Calculated properties

LaRhZn (P-62m); r2SCAN; DOS within ~0.2 eV of E_F 0.479 states/eV per atom